{"compound": "Mo2WGa3O12", "space_group": "No. 12", "method": "DFT-r2SCAN", "cell volume per atom [Å³ per atom]": 11}
{"compound": "La4Y4SnGe3S2", "space_group": "No. 38", "method": "MACE-MPA-0 (machine-learned potential)", "cell volume per atom [Å³ per atom]": 29}
{"compound": "CaPr2Sc2O7", "space_group": "No. 139", "system": "same cell size and shape as SrPr2Sc2O7", "method": "DFT-PBEsol", "magnetization M [μB/atom]": 0.3}
{"compound": "NbCu2", "space_group": "No. 139", "method": "DFT-PBEsol", "density of states within about 0.2 eV of the Fermi energy [states/eV per atom]": 0.697, "mean carrier speed at the Fermi energy [10⁵ m/s]": 5.758, "polycrystalline shear modulus in the Voigt-Reuss-Hill approximation [GPa]": 61.31, "polycrystalline Young's modulus (Hill) [GPa]": 164.7, "c11 [GPa]": 242.4, "c12 [GPa]": 134.1}